Crystal  Symmetry  System  Method  Remark  Highest-frequency Γ mode without LO–TO splitting [cm⁻¹]
L10 FeNi  P4/mmm, no. 123  (001) in-plane biaxial strain of -2%  EAM (force field)  without LO-TO splitting  497
Ir₂NbTa  P4/mmm, no. 123  (001) in-plane biaxial strain of -1.6%  MACE-MPA-0 (machine-learned potential)  without LO-TO splitting  200